LDA gives neutral V_Sb in Co₂Nb₈RhSb₄ (I4̄2m) (30-atom cell, from the pure elements) (remark: doubtful: it includes the strain energy of another functional's geometry) an energy of formation of 2.65 eV.
MACE-MPA-0 (machine-learned potential) gives neutral V_Y (next to 12 Ni and 4 Y) in HfNi₈Y₃ (R3m) (36-atom cell, from the pure elements) an energy of formation of -0.21 eV.
GAM gives neutral V_Sc in CaCuS₂ScTe (Cmcm) (36-atom cell, from the pure elements) (remark: doubtful: it includes the strain energy of another functional's geometry) an energy of formation of 3.47 eV.
HSE06 predicts that neutral V_Pd in Cs₂H₂Pd (I4/mmm) (25-atom cell, from the pure elements) (remark: doubtful: it includes the strain energy of another functional's geometry) has an energy of formation of 1.21 eV.
N12 gives neutral Oᵢ in MnNi₂Pt (P4/mmm) (32-atom cell, from the pure elements) (remark: doubtful: it includes the strain energy of another functional's geometry) an energy of formation of -0.88 eV.
r2SCAN+rVV10 gives neutral S_W (site 1 of 2) in MoNbS₈W₂ (Pmm2) (24-atom cell, from the pure elements) (remark: doubtful: it includes the strain energy of another functional's geometry) an energy of formation of 5.77 eV.
r2SCAN+SOC predicts that neutral Te_Sb in Na₂SbScTe₄ (P2/m) (32-atom cell, from the pure elements) (remark: doubtful: it includes the strain energy of another functional's geometry) has an energy of formation of 1.38 eV.
LDA predicts that neutral Oᵢ in NO₃Zr₈ (C2/m) (36-atom cell, from the pure elements) (remark: doubtful: it includes the strain energy of another functional's geometry) has an energy of formation of -5.95 eV.
PBEsol predicts that neutral Hᵢ in GaIn₆ (C2/m) (28-atom cell, In-rich) has an energy of formation of 0.60 eV.
r2SCAN+SOC gives neutral V_Sb in RuSb₃Zr₅ (P6₃/mcm) (36-atom cell, from the pure elements) (remark: doubtful: it includes the strain energy of another functional's geometry) an energy of formation of 3.16 eV.
vdW-DF gives neutral V_Bi in Bi₃Ga₃Zr₁₀ (P6̄2m) (32-atom cell, from the pure elements) (remark: doubtful: it includes the strain energy of another functional's geometry) an energy of formation of 1.82 eV.
HSE06 gives a neutral Rb vacancy (8-fold site) in Rb4MnBr6 (R-3c) (44-atom cell, from the pure elements) (remark: doubtful: it includes the strain energy of another functional's geometry) an energy of formation of 4.73 eV.